Computed values

According to PET-OMAD-S (machine-learned potential), tetragonal C$_2$CuNa (P4/mmm) (+2% biaxial strain in the (110) plane, other dimensions held) has an energy relative to the unstrained cell of 10.18 meV/atom and a mean in-plane stress, positive in tension of 4.538 GPa.
According to HISS, WC-type ZrS (P-6m2) (+2% biaxial strain in the (10-10) plane, other dimensions held) has an energy relative to the unstrained cell of 16.27 meV/atom and a mean in-plane stress, positive in tension of 7.135 GPa.
According to r2SCAN+D3(BJ), rhombohedral Lu$_2$NSn (R$\bar{3}$m) has an energy of formation of -1.36 eV/atom.
At the DD-r2SCANH level, CuMg2AlS4 (I-42m) shows a computed band gap of 4.20 eV.
According to rev-vdW-DF2, monoclinic HfSSe$_3$Sn (Cm) has a computed band gap of 0.25 eV.
According to r²SCAN, orthorhombic AlGa$_2$NSb$_2$ (Imm2) has a volume of 21.2 Å³/atom.
According to HSE06, rhombohedral KNbO$_3$ (R3m) (+1.5% shear strain between [11-20] and [1-100]) has a computed smallest direct gap of 4.812 eV, an energy relative to the unstrained cell of 0.684 meV/atom and a shear stress of 1.126 GPa.
At the PET-OMat-S (machine-learned potential) level, tetragonal Ba$_2$Ca$_7$Cd$_2$Sr (I4mm) shows a bulk modulus of 16 GPa.